Task: estimate the r2SCAN-L result for phosphorus substituting for tellurium (site 1 of 2) in SrSn2Te3 [C2/m, no. 12] (1/15 substitution) (remark: doubtful: it includes the strain energy of another functional's geometry).
Answer: substitution energy 1.42 eV

Q: What does PBEsol give for Sn2Pb3STe4 [Imm2]?
A: The atomic volume is 31.2 A^3/atom.

Q: What does r2SCAN give for neutral antisite zinc on the gallium sublattice (4-fold site) in ZnGa5O8 [I-4m2, no. 119] (periodic cell with 28 atoms)?
A: The density of states N(E) averaged over approximately EF ± 0.4 eV is 0.042 states/eV per atom.

Task: estimate the LDA result for the (100) surface of BaCoSi2 [Pmmn] (5.8 Å film).
Answer: electron work function 2.90 eV

Q: What does PBEsol give for the (110) surface of MgHf2In3 [P4/mmm] (4.4 Å film)?
A: The density of states N(E) averaged over approximately EF ± 0.2 eV is 1.066 states/eV per atom.

Q: What does PET-MAD-S 1.6 (machine-learned potential) give for the BaAgSeF (100) surface [P4/nmm, no. 129] (6.5 Å thick)?
A: The E_surf is 0.68 J m-2.

Q: What does r2SCAN+rVV10 give for Ag5Al7 [P2/m, no. 10]?
A: The density of states N(E) averaged over approximately EF ± 0.4 eV is 0.319 states/eV per atom.

Task: estimate the r2SCAN+SOC result for Sc4SbBi3 [P2/c, no. 13].
Answer: heat of formation -0.91 eV per atom